Simulation summary

DFT (r2SCAN) run on non-crystalline In–Ga–Zn oxide with [In]:[Ga]:[Zn] = 5:1:6, O atom (bonded to 1 In and 3 Zn at 1.94 to 2.10 Å), undefected host, quenched structure no. 1 (remark: such values missed their lab check; a learned potential made the glass) finished: NQCC C_Q for ¹⁷O = 1.55 MHz, asymmetry parameter η of the electric field gradient tensor = 0.50
DFT (r2SCAN) run on amorphous form of InGaZnO4, O atom (bonded to 1 Ga and 2 Zn; 2.51 Å from the defect) at an O vacancy (charge +2; the missing O was bonded to 2 In and 2 Zn; nearest metals Zn at 2.1 Å, In at 2.3 Å, In at 2.4 Å, Zn at 2.6 Å and Ga at 3.2 Å) (remark: such values missed their lab check; a learned potential made the glass) finished: NQCC C_Q for ¹⁷O = 5.52 MHz, asymmetry parameter η of the electric field gradient tensor = 0.23
DFT (r2SCAN) run on non-crystalline In-Zn oxide of metal composition In:Zn = 5:1, O atom (neighbours Zn at 2.06 Å (which has 5 O), In at 2.15 Å (5 O), In at 2.24 Å (6 O), In at 2.40 Å (5 O); 3.84 Å from the defect) at an O vacancy (charge 0; the missing O was bonded to 4 In; nearest metals In at 1.8 Å, In at 2.0 Å, In at 2.8 Å, In at 2.8 Å and In at 3.7 Å) (remark: such values missed their lab check; a learned potential made the glass; the structure isn't a minimum in HSE06; it may ionize in a larger cell; includes a lasting rearrangement of the glass) finished: NQCC C_Q for ¹⁷O = -0.65 MHz, asymmetry parameter η of the electric field gradient tensor = 0.89
LAK on r2SCAN geometries run on non-crystalline In–Ga–Zn oxide with [In]:[Ga]:[Zn] = 1:3:2, O atom (bonded to 1 Ga and 2 Zn; 3.32 Å from the defect) at interstitial H (charge -1; as a hydroxyl; nearest metals Zn at 2.4 Å, Zn at 2.5 Å, Zn at 2.8 Å, In at 2.9 Å and Ga at 2.9 Å) (remark: such values missed their lab check; a learned potential made the glass; metals trap two of the electrons, and in HSE06 such forms are almost never as stable as charge +1) finished: NQCC C_Q for ¹⁷O = 3.39 MHz
DFT (r2SCAN) run on non-crystalline In-Zn oxide of metal composition In:Zn = 2:1, O atom (bonded to 4 In; 3.38 Å from the defect) at interstitial H (charge +1; as a hydroxyl; nearest metals In at 2.4 Å, In at 2.7 Å, In at 2.8 Å, In at 2.9 Å and In at 3.3 Å) (remark: such values missed their lab check; a learned potential made the glass; the sign means little, as η is near 1) finished: NQCC C_Q for ¹⁷O = -2.94 MHz, asymmetry parameter η of the electric field gradient tensor = 0.93
LAK on r2SCAN geometries run on amorphous form of In2O3, O atom (bonded to 3 In at 2.04 to 2.09 Å), undefected host, quenched structure no. 2 (remark: such values missed their lab check; a learned potential made the glass) finished: NQCC C_Q for ¹⁷O = 4.83 MHz
r2SCAN with semicore states run on non-crystalline In–Ga–Zn oxide with [In]:[Ga]:[Zn] = 3:1:2, O atom (bonded to 3 In at 2.05 to 2.13 Å), undefected host, quenched structure no. 7 (remark: such values missed their lab check; a learned potential made the glass) finished: NQCC C_Q for ¹⁷O = 3.66 MHz
HSE06 on r2SCAN geometries run on amorphous form of Ga2O3, O atom (bonded to 2 Ga at 1.76 to 1.80 Å), undefected host, quenched structure no. 3 (remark: such values missed their lab check; a learned potential made the glass) finished: NQCC C_Q for ¹⁷O = -5.90 MHz
LAK on r2SCAN geometries run on non-crystalline Ga-Zn oxide of metal composition Ga:Zn = 1:5, O atom (bonded to 1 Ga and 3 Zn; 3.56 Å from the defect) at interstitial H (charge -1; as H on metal; nearest metals Zn at 1.6 Å, Zn at 2.7 Å, Zn at 2.8 Å, Zn at 3.0 Å and Zn at 3.2 Å) (remark: such values missed their lab check; a learned potential made the glass; usually not the lowest form at this charge; includes a lasting rearrangement of the glass) finished: NQCC C_Q for ¹⁷O = -2.50 MHz
LAK on r2SCAN geometries run on non-crystalline In–Ga–Zn oxide with [In]:[Ga]:[Zn] = 10:1:1, O atom (bonded to 3 In and 1 Ga; 3.03 Å from the defect) at an O vacancy (charge 0; the missing O was bonded to 2 In and 1 Ga; nearest metals In at 1.7 Å, In at 1.8 Å, Ga at 2.2 Å, In at 3.6 Å and Zn at 3.8 Å) (remark: such values missed their lab check; a learned potential made the glass; it may ionize in a larger cell) finished: NQCC C_Q for ¹⁷O = -2.10 MHz
LAK on r2SCAN geometries run on non-crystalline In–Ga–Zn oxide with [In]:[Ga]:[Zn] = 4:2:3, O atom (bonded to 2 In, 1 Ga and 1 Zn; to 2 In and 1 Ga without the defect; 3.46 Å from the defect) at an O vacancy holding one H (charge -1; as H on metal; the missing O was bonded to 2 In and 2 Zn; nearest metals In at 2.1 Å, Zn at 2.2 Å, Zn at 2.3 Å, In at 2.4 Å and In at 2.8 Å) (remark: such values missed their lab check; a learned potential made the glass; it may ionize in a larger cell; metals trap two of the electrons, and in HSE06 such forms are almost never as stable as charge +1) finished: NQCC C_Q for ¹⁷O = -2.21 MHz
HSE06 on r2SCAN geometries run on non-crystalline In-Ga oxide of metal composition In:Ga = 1:1, O atom (bonded to 1 In and 2 Ga; 3.19 Å from the defect) at an O vacancy holding one H (charge +1; as H on metal; the missing O was bonded to 2 In and 1 Ga; nearest metals In at 1.8 Å, In at 2.0 Å, Ga at 2.8 Å, In at 3.6 Å and Ga at 3.7 Å) (remark: such values missed their lab check; a learned potential made the glass; includes a lasting rearrangement of the glass) finished: NQCC C_Q for ¹⁷O = 5.64 MHz